Computed values

r2SCAN predicts that FeNiBe2 (P4/mmm) has a magnetic moment of 0.53 μB per atom.

r2SCAN gives cristobalite-type BAsO$_4$ (I-4, #82) a magnetic moment of 0.00 μB per atom.

r²SCAN+rVV10 gives TlCuS (P4/nmm) a magnetic moment of 0.00 μB per atom.

r2SCAN gives the calcium cobalt hydride CaCoH$_3$ (Pm-3m, #221) a magnetic moment of 0.00 μB per atom.

HSE06+D3 gives zinc-blende ScP a magnetic moment of 0.00 μB per atom.

r2SCAN gives BaLu2O4 (Pnma) a magnetic moment of 0.00 μB per atom.

r²SCAN+rVV10 gives the barium silver arsenide Ba$_2$AgAs (Fm-3m, #225) a magnetic moment of 0.00 μB per atom.

r²SCAN+rVV10 gives SmErO3 (Pnma) (remark: 4f moments left out) a magnetic moment of 0.00 μB per atom.

r²SCAN+rVV10 predicts that Hf5PtBi2 (I4/mcm) (remark: the magnetic order is undecided) has a magnetic moment of 0.12 μB per atom.

r²SCAN+rVV10 gives the magnesium vanadium sulfide Mg$_3$VS$_4$ (Pm-3m, #221) a magnetic moment of 0.00 μB per atom.

r2SCAN gives Mg$_3$Cd$_5$SbN (Cm, #8) a magnetic moment of 0.00 μB per atom.

r2SCAN gives CaYIr3Zn (R3m) a magnetic moment of 0.00 μB per atom.

r2SCAN predicts that the magnesium gallium aluminum boride Mg$_3$Ga$_2$Al$_2$B$_8$ (P-3m1, #164) has a magnetic moment of 0.00 μB per atom.

r²SCAN+U gives the niobium molybdenum oxide NbMoO$_4$ (Pbcn, #60) a magnetic moment of 0.00 μB per atom.

r²SCAN+D4 predicts that SiTe (Cmc2$_1$, #36) has a magnetic moment of 0.00 μB per atom.

HSE06 gives tetragonal Cu$_2$S a magnetic moment of 0.00 μB per atom.

PBEsol gives B82-Zr2Al (P63/mmc) a magnetic moment of 0.00 μB per atom.

r2SCAN gives Fe2Pd (P4/mmm) a magnetic moment of 2.10 μB per atom.

PBEsol predicts that MgVN2 (R-3m) (remark: the magnetic order is undecided) has a magnetic moment of 0.09 μB per atom.

r2SCAN predicts that CaTa$_2$SbO$_3$N$_3$ (R3, #146) has a magnetic moment of 0.00 μB per atom.

r²SCAN+rVV10 gives Ga$_2$Si$_3$Se$_2$ (P-3m1, #164) a magnetic moment of 0.00 μB per atom.

HSE06 gives chalcopyrite ZnGeAs$_2$ (I-42d, #122) a magnetic moment of 0.00 μB per atom.

r2SCAN gives the nickel germanide Ni$_5$Ge$_3$ (P6$_3$/mcm, #193) a magnetic moment of 0.00 μB per atom.

r²SCAN+rVV10 gives PdIn (P6/mmm) a magnetic moment of 0.00 μB per atom.

r²SCAN+rVV10 predicts that the cesium tin arsenide Cs$_5$SnAs$_3$ (Pnma, #62) has a magnetic moment of 0.00 μB per atom.

r2SCAN gives Ba(O$_2$)$_3$ (C2/c, #15) a magnetic moment of 0.57 μB per atom.

HSE06 predicts that TiSi$_2$C$_3$ (R3m, #160) has a magnetic moment of 0.00 μB per atom.

rev-vdW-DF2 gives the zinc molybdenum nitride ZnMoN$_2$ (R3m, #160) a magnetic moment of 0.00 μB per atom.

r2SCAN predicts that CaPtBi (F-43m) has a magnetic moment of 0.00 μB per atom.

r2SCAN predicts that HfTi3Ir4GeSb3 (P-43m) has a magnetic moment of 0.00 μB per atom.

r²SCAN+rVV10 gives HgAuGaTe$_2$I$_2$ (P2$_1$, #4) a magnetic moment of 0.00 μB per atom.

revTPSS predicts that the lanthanum boride LaB$_3$ (C2/c, #15) has a magnetic moment of 0.00 μB per atom.